Computed values

Q: What does r2SCAN give for hexagonal Al4SiC4?
A: The ε_s is 14.5.

Task: estimate the PBEsol result for Na3Li3TePo2 in Imm2.
Answer: ε_s 9.2

Task: estimate the r2SCAN result for LaGaOSeS in P2_1/m.
Answer: ε_s 22.0

Task: estimate the LDA result for LiCuAl2Te4 in I-4.
Answer: ε_s 9.9

Q: What does r2SCAN give for La3LuO6 in P3m1 (+1.2% uniaxial strain along [0001])?
A: The ε_s is 24.8.

Q: What does PBEsol give for CdAlGaSe3Te in P1 (+1.5% biaxial strain in the (100) plane)?
A: The ε_s is 10.7.

Task: estimate the r2SCAN result for HfZr2SiO8 in P-42m (on the lattice of HfZr2TiO8).
Answer: ε_s 20.9

Task: estimate the r2SCAN result for Ag3GaP2O8 in C2/m.
Answer: ε_s 14.8

Q: What does PBEsol give for LaYTl2Te4 in P2/m (remark: doubtful)?
A: The ε_s is 21.7.

Q: What does PBEsol give for RbCsS in F-43m?
A: The ε_s is 6.9.

Task: estimate the PBEsol result for KCuCl2 in I-42d (-1.5% biaxial strain in the (001) plane).
Answer: ε_s 8.9

Task: estimate the PBEsol result for Ca2SnSe2S in Imm2 (remark: doubtful).
Answer: ε_s 38.7

Task: estimate the PBEsol result for InAl3Sb4 in Pmm2 (-1.6% uniaxial strain along [100]) (remark: doubtful).
Answer: ε_s 14.5

Task: estimate the PBEsol result for Lu2HfO5 in C2/c.
Answer: ε_s 18.1

Q: What does PBEsol give for GaAl2BP4 in R3m (+2.4% biaxial strain in the (0001) plane) (remark: doubtful)?
A: The ε_s is 11.9.

Task: estimate the r2SCAN result for Rb6OTe2 in P-3m1.
Answer: ε_s 8.8

Task: estimate the r2SCAN result for NaLuP2O6 in R3.
Answer: ε_s 8.7

Task: estimate the r2SCAN result for SnB2ZrS3O3 in P1.
Answer: ε_s 12.1

Q: What does r2SCAN+D3(BJ)-ATM give for Cu2CdSiS2Te2 in C2 (remark: doubtful)?
A: The ε_s is 11.2.

Task: estimate the r2SCAN result for Rb2HfCl6 in R-3.
Answer: ε_s 7.1

Task: estimate the PBEsol result for RbAg2Cl3 in Immm.
Answer: ε_s 10.3

Q: What does PBEsol give for AlScIn2N4 in R-3m?
A: The ε_s is 38.1.

Task: estimate the PBEsol result for LaNbO4 in I4_1/a (+0.8% biaxial strain in the (001) plane).
Answer: ε_s 18.2
In experiments on unstrained LaNbO4 (C2/c), the static permittivity is 19.3 (microwave dielectric ceramic).

Q: What does r2SCAN give for CsK2RbAu2P2 in Pm (remark: doubtful)?
A: The ε_s is 13.3.